DFT results

crystal; functional; remark; result
ZnSe(110) [F-43m]/ThO2(110) [Fm-3m] interface; r2SCAN+rVV10; -; "work of separation 1.17 J/m²; shortest distance across 1.98 Å; interface dipole 2.77 eV"
ScPt3(100) [Pm-3m]/SrO(100) [Fm-3m] interface; r2SCAN+rVV10; this method failed a lab check: work of separation; work of separation 1.06 J/m²
Ni3Sn4(100) [C2/m]/CaS(100) [Fm-3m] interface, fit 2; r2SCAN+rVV10; this method failed a lab check: work of separation; work of separation 1.33 J/m²
ZrN(100) [Fm-3m]/MgF2(100) [P4_2/mnm] interface; r2SCAN+rVV10; this method failed a lab check: work of separation; work of separation 0.598 J/m²
R-3c AlF3(0001) on R-3c Ga2O3(0001), fit 3; r2SCAN+rVV10; -; "work of separation 1.81 J/m²; shortest distance across 1.88 Å; interface dipole 2.19 eV"
Co2Si(100) [Pnma]/CuAlTe2(110) [I-42d] interface; r2SCAN+rVV10; this method failed a lab check: work of separation; work of separation 2.32 J/m²
SnO2(100) [P4_2/mnm]/CaSnO3(10-14) [R-3] interface, fit 2; r2SCAN+rVV10; -; "work of separation 2.10 J/m²; shortest distance across 2.01 Å; interface dipole 0.886 eV"
ZnS(110) [F-43m]/Cu3TaS4(110) [P-43m] interface; r2SCAN+rVV10; -; "work of separation 0.803 J/m²; shortest distance across 2.19 Å; interface dipole 0.285 eV"
P42/mnm MgSb2O6(100) on P-421m BaS3(001); r2SCAN+rVV10; -; "work of separation 1.03 J/m²; shortest distance across 2.52 Å; interface dipole 0.199 eV"
RhSi(100) [P2_13]/ZnF2(100) [P4_2/mnm] interface; r2SCAN+rVV10; this method failed a lab check: work of separation; work of separation 0.826 J/m²
GaN(10-10) [P6_3mc]/HfO2(111) [Fm-3m] interface; r2SCAN+rVV10; -; "work of separation 1.75 J/m²; shortest distance across 1.93 Å; interface dipole 0.232 eV"
P63/mmc Ho(10-11) on P213 RuGe(100); r2SCAN+rVV10; this method failed a lab check: work of separation; work of separation 3.72 J/m²
TiN(100) [Fm-3m]/BaZnF4(110) [Cmc2_1] interface, fit 2; r2SCAN+rVV10; this method failed a lab check: work of separation; work of separation 0.893 J/m²
Y2Ge2O7(100) [P4_32_12]/LaSb5O12(10-11) [R-3m] interface; r2SCAN+rVV10; -; "work of separation 1.60 J/m²; shortest distance across 1.93 Å; interface dipole 0.108 eV"
Ni(111) on VC(001) (rock salt structure); r2SCAN+rVV10; -; "work of separation 3.40 J/m²; work of adhesion (at most twice the metal's surface energy) 3.40 J/m²; contact angle 67.9 degrees; spacing 1.72 Å"
MoS2(0001) [P6_3/mmc]/SrSi6N8(010) [Imm2] interface; r2SCAN+rVV10; -; "work of separation 0.305 J/m²; shortest distance across 3.10 Å; interface dipole 0.0530 eV"
FeCo(110) [Pm-3m]/B(11-20) [R-3m] interface; r2SCAN+rVV10; this method failed a lab check: work of separation; work of separation 3.44 J/m²
P-6m2 ZrTe(10-10) on Pm-3m FeCo(110); r2SCAN+rVV10; -; "work of separation 1.76 J/m²; shortest distance across 2.51 Å; contact potential -0.320 eV"
LiF(100) [Fm-3m]/Bi2MoO6(110) [Pca2_1] interface; r2SCAN+rVV10; -; "work of separation 0.349 J/m²; shortest distance across 2.02 Å; interface dipole -0.409 eV"
CaCrO4(110) [I4_1/amd]/InVO4(011) [Cmcm] interface; r2SCAN+rVV10; -; "work of separation 0.615 J/m²; shortest distance across 2.15 Å; interface dipole -0.361 eV"
AlGaAs2(100) [P-4m2] [zincblende (110)]/Ba3As14(010) [P2_1/c] interface, fit 2; r2SCAN+rVV10; -; "work of separation 0.699 J/m²; shortest distance across 2.53 Å; interface dipole 0.593 eV"
Ru(0001)/Ta2C(01−11) (anti-CdI2 type); r2SCAN+rVV10; -; "work of separation 4.96 J/m²; work of adhesion (at most twice the metal's surface energy) 4.96 J/m²; contact angle 58.0 degrees; spacing 2.09 Å"
Ni3Sn4(001) [C2/m]/BaZrO3(100) [Pm-3m] interface, fit 2; r2SCAN+rVV10; this method failed a lab check: work of separation; work of separation 1.29 J/m²
V2C(010) [Pbcn]/ScPt3(110) [Pm-3m] interface; r2SCAN+rVV10; -; "work of separation 4.48 J/m²; shortest distance across 1.98 Å; contact potential -1.04 eV"
CdF2(111) [Fm-3m]/InGaO3(0001) [P6_3/mmc] interface; r2SCAN+rVV10; -; "work of separation 1.11 J/m²; shortest distance across 1.87 Å; interface dipole -0.980 eV"
PtCoO2(01-12) [R-3m]/SrMg(110) [Pm-3m] interface; r2SCAN+rVV10; -; "work of separation 2.51 J/m²; shortest distance across 2.27 Å; contact potential 2.35 eV"
two-layer TaCo2Te2 slab; r2SCAN+rVV10; this method failed a lab check: work of separation; work of separation 0.377 J/m²
BaMg2As2(0001) [P-3m1]/Bi2O2Se(101) [I4/mmm] interface; r2SCAN+rVV10; -; "work of separation 0.935 J/m²; shortest distance across 2.00 Å; interface dipole 0.289 eV"
Fd-3m Pd13Te3(111) on Fm-3m Cu(111), fit 2; r2SCAN+rVV10; -; "work of separation 2.97 J/m²; shortest distance across 2.45 Å; contact potential -0.289 eV"
Fm-3m CdO(100) on Pbam Ca2SnO4(010), fit 2; r2SCAN+rVV10; -; "work of separation 1.84 J/m²; shortest distance across 2.06 Å; interface dipole -1.49 eV"
LiI(100) [Fm-3m]/Li3N(10-10) [P6/mmm] interface; r2SCAN+rVV10; -; "work of separation 0.221 J/m²; shortest distance across 2.92 Å; interface dipole -0.142 eV"
Ti3O(0001) [P-31c]/GaSb(111)B [F-43m] interface, fit 2; r2SCAN+rVV10; this method failed a lab check: work of separation; work of separation 3.10 J/m²